Simulation summary

According to r²SCAN+rVV10, Ta2Se5 (space group #11) has a net magnetic moment μ of 0.00 μB per atom. At the r2SCAN level, U2CoIr3 (space group P63/mmc) shows a theoretical density of 17.91 g cm⁻³, an energy relative to the most stable decomposition products of 17 meV per atom, an energy of cohesion of 6.72 eV per atom and a D(E_F) of 0.81 per eV per atom. According to r²SCAN+rVV10, LaIrCl (space group #129) has an average volume per atom of 22.8 Å^3/atom. According to r2SCAN, CuAuGe (space group #119) has an average volume per atom of 17.5 Å^3/atom. According to r²SCAN+rVV10, SiS3 (space group #8) has a net magnetic moment μ of 0.00 μB per atom. According to r²SCAN+DMFT at 600 K with a fixed double counting, paramagnetic, V4Pd21 (space group #87) (double counting: fixed, bands: r2scan, kelvin: 600) has a PM-state E_gap (DMFT) of 0.0 eV, a largest persistent on-site moment along one axis in the paramagnetic DMFT solution of 0.97 Bohr magnetons and a highest DMFT-calculated instantaneous local moment along the quantization axis of 2.12 Bohr magnetons. According to r²SCAN+U, Mn5Ga2O8 (space group #121) has a net magnetic moment μ of 0.00 μB per atom. According to HSE06, SrMn2P2 (space group Pnma) has a calculated band-gap energy of 1.68 eV.